Simulation summary

formula, symmetry, case, functional, remark, A_iso(¹¹⁵In) [MHz], anisotropic ¹¹⁵In hyperfine interaction constant b (A∥ = a + 2b) [MHz]
bixbyite In2O3, Ia-3, "Ge on In's site next to interstitial F, charge +1, spin 1/2, on the In site with 6 O at a mean 2.18 Å, about C1 symmetry, nucleus: In with 6 O at 2.12 to 2.28 Å, 3.55 Å from the atom with the most spin", DD-PBE0 on HSE06 geometries, "a lower, rearranged state exists; the isotropic part lacks core polarization", -14.3, -0.58